Crystal & Symmetry & Case & Theory & Remark & Result \\
\hline
adsorbate-free Rh(111) & - & surface Rh atom (bonded to 9 Rh, and to Cl of the adsorbate; 0.1 Å above the adsorbate-free surface's top heavy atom; one of 2 alike) beside intact adsorbed SiMeCl3, coverage 1.01 per nm² & r2SCAN+rVV10 & at best metastable, as a reacted form is lower & minimum Rh–Rh bond length 2.68 Å; largest bonded Rh–Rh distance 2.71 Å; length of the Rh-Cl bond to the adsorbed species 2.62 Å \\
isolated Co adatom on Pt(111) under 3% biaxial tensile strain & - & - & transition-state theory on PBEsol & not checked against measurements & hopping rate per path in the easiest direction at 25 °C 6.2e+06 s⁻¹; hopping rate per path in the easiest direction at 100 °C 9.4e+07 s⁻¹; hopping rate per path in the easiest direction at 250 °C 2.1e+09 s⁻¹; hopping rate per path in the easiest direction at 400 °C 1.2e+10 s⁻¹ \\
hydroxylated anatase TiO2 (001) facet with 4.7 singly coordinated OH groups per nm² & - & O atom (bonded to H and P; donating an H bond to O; O-P 1.53 Å) of intact adsorbed BuPO3H2, coverage 0.78 per nm² & r2SCAN+rVV10 & the real surface's full reconstruction is left out & d_O-H 1.07 Å; H···O hydrogen-bond length (as donor) 1.39 Å; height above the topmost non-hydrogen atom of the adsorbate-free surface 2.1 Å \\
wurtzite Zn0.67Mg0.33O:Si with 4.17% cation-site substitution and 4.17% of cation sites vacant for charge compensation & - & stress-free, one quasi-random Zn28Mg16Si2O48 cell & DFT (LDA) & not checked against measurements & square of the thickness-mode electromechanical coupling factor kt 14.9 % \\
amorphous 1:3:6 indium-gallium-zinc oxide & - & Zn atom (bonded to 4 O; 3.25 Å from the defect) at an O vacancy holding one H (charge +1; as H on metal; the missing O was bonded to 3 In and 1 Zn; nearest metals In at 2.2 Å, In at 2.5 Å, Zn at 2.5 Å, In at 2.5 Å and In at 3.0 Å) & HSE06 on r2SCAN geometries & such values missed their lab check; a learned potential made the glass & ⁶⁷Zn quadrupolar coupling constant C_Q 21.0 MHz \\
amorphous In-Ga-Zn oxide (In:Ga:Zn = 3:1:1) & - & In atom (neighbours O at 2.07, 2.12, 2.19, 2.26, 2.29 and 2.35 Å; nearest metal Zn at 3.17 Å), defect-free, quenched sample 7 & LAK ΔSCF on r2SCAN geometries & not checked against measurements; a learned potential made the glass & EB(In 3d) − ⟨EB(In 3d, defect-free film)⟩ -0.10 eV \\
β-Si3N4(0001) with 6.0 NH2 and 6.0 NH per nm² & - & band of the antisymmetric N-H stretch of weakly hydrogen-bonded NH2 bonded to Si (one mode per cell) at the reacting site after the step N-H* + Hf(NMe2)4 → N-Hf(NMe2)3* + HNMe2, 1.5 nm² cell & r2SCAN+rVV10 & not checked against measurements; the product may have lower forms & integrated IR absorption intensity per cell, polarised along the surface normal 0.6 km/mol \\
B1 magnesium oxide & - & Re replacing Mg, net spin 1 μB at charge 0 and 0 μB at charge -1 & HISS & such values missed their lab check & ΔE_rel at q = 0, initial geometry q = -1 1.23 eV; Huang–Rhys factor for lattice relaxation after the charge-state change -1 → 0, evaluated in charge state 0 16; effective phonon energy at charge 0, 0/-1 configuration coordinate 75 meV; ΔE_rel at q = -1, initial geometry q = 0 1.25 eV; Huang–Rhys factor for lattice relaxation after the charge-state change 0 → -1, evaluated in charge state -1 16; effective phonon energy at charge -1, 0/-1 configuration coordinate 73 meV \\
amorphous SiO2 surface model (OH coverage = 4.1 nm⁻²) & - & band of the Si-O stretch of O bonded to Hf and Si (mixed with the symmetric Hf-O stretch of O bonded to Hf and Si; the highest in wavenumber of 3 such; one mode per cell) at the reacting site after the step O-H* + (O)2HfCl2* → (O)3HfCl* + HCl (earlier: HfCl4 binds at O-H and loses Cl as HCl, then the grafted group loses Cl as HCl to another O-H), 1.5 nm² cell & rev-vdW-DF2 & not checked against measurements; one small patch, and a learned potential made the glass; the product may have lower forms & integrated IR absorption intensity per cell, polarised along the surface normal 370 km/mol \\
HI/θ-CuAl2(001) (Al termination, I precoverage 6.8 nm⁻²) & - & 1.46 nm² cell & r2SCAN+rVV10//rev-vdW-DF2 & the same calculation in rev-vdW-DF2 missed its lab check on clean surfaces & adsorption energy (negative values indicate binding) -0.28 eV \\
zinc-blende InAs & F-43m & V on In's site, neutral, 2 unpaired electrons, 1e20 defects/cm³ & HSE06 (partly with r2SCAN force constants) + T-matrix and Boltzmann transport & the same calculation in r2SCAN missed its lab check; leaves out scattering by the defect's spin or reorientation & reduction in lattice thermal conductivity at 300 K 26 %; extra thermal resistivity at T = 300 K 13 m K/kW \\
ScAl & Pm-3m & Be diffusion by exchange with a vacancy, on Al's site, paired with a vacancy of Al, rich limits set by the pure elements or spontaneous vacancies, ignoring other compounds & optB86b-vdW on r2SCAN geometries & the same calculation in r2SCAN missed its lab check; the whole cell distorts, so it may depend on the cell's size; an upper bound; diffusion in real samples may be far faster & activation energy of diffusion with equilibrium vacancies, Sc-rich 3.03 eV; activation energy of diffusion with equilibrium vacancies, Al-rich 3.99 eV \\